We ran r2SCAN on Au5MgCa (I-4m2) and found that its total e–ph coupling constant is 0.39, its proportion of the total e-ph coupling strength λ carried by the three lowest-lying branches is 33 %, its superconducting transition temperature is 0.12 K, its anisotropic superconducting transition temperature is 0.16 K, its McMillan T_c is 0.14 K and its T_c^AD is 0.14 K.
We ran r2SCAN on AgPd2Ca2 (Immm) and found that its vibrational free energy at 50 K is 22 meV per atom, its vibrational free energy at 100 K is 16 meV per atom, its vibrational free energy at 200 K is -9 meV per atom, its vibrational free energy at 298 K is -46 meV per atom, its vibrational free energy at 600 K is -202 meV per atom and its vibrational free energy at 1000 K is -470 meV per atom.
We ran r2SCAN+U on NiCu3F6 (P-1) (remark: may be too low, without LO-TO splitting) and found that its max. phonon frequency is 514 cm-1.
When conduction electrons in PtSeS (P3m1) is calculated with r2SCAN+SOC (remark: The undoped crystal's own electrons and holes change the coefficient by 10 μV/K or more up to 10¹⁸ per cm³ at 300 K, up to 10¹⁹ at 600 K and up to 10²⁰ at 900 K, and the second set's often at heavier doping and lower temperature too. Those values hang on the gap, and on giving electrons and holes the same relaxation time. r2SCAN usually makes a gap too narrow. HSE06 gives these bands a gap of 0.58 eV), the thermoelectric power at 300 K and a carrier density of 1e+18 cm⁻³ is -505 μV/K, the thermoelectric power at 300 K and a carrier density of 1e+19 cm⁻³ is -330 μV/K, the thermoelectric power at 300 K and a carrier density of 1e+20 cm⁻³ is -166 μV/K and the thermoelectric power at 300 K and a carrier density of 1e+21 cm⁻³ is -87 μV/K.
We ran r2SCAN on hexagonal lithium cadmium borate (300 K) and found that its 50% quantile of the κ_L-weighted phonon frequency distribution is 58 cm-1 and its 90% quantile of the κ_L-weighted phonon frequency distribution is 197 cm-1.
We ran r2SCAN on Sc2CuB4O10 (P21/c) (600 K) and found that its a-axis lattice thermal conductivity is 4.0 W m-1 K-1, its lattice thermal conductivity along the b axis is 3.9 W m-1 K-1 and its c-axis lattice thermal conductivity is 5.1 W m-1 K-1.
We ran r2SCAN+SOC on conduction electrons in zinc indium telluride (I-4) and found that its thermoelectric power at 900 K and a carrier density of 1e+18 cm⁻³ is -603 μV/K, its thermoelectric power at 900 K and a carrier density of 1e+19 cm⁻³ is -412 μV/K, its thermoelectric power at 900 K and a carrier density of 1e+20 cm⁻³ is -244 μV/K and its thermoelectric power at 900 K and a carrier density of 1e+21 cm⁻³ is -115 μV/K.
When Sr4GeN4 (C2/c) is calculated with r2SCAN, the square root of the per-axis mean-square displacement (MSD) of Sr at 0 K is 0.041 Å, the square root of the per-axis mean-square displacement (MSD) of Ge at 0 K is 0.036 Å and the square root of the per-axis mean-square displacement (MSD) of N at 0 K is 0.062 Å.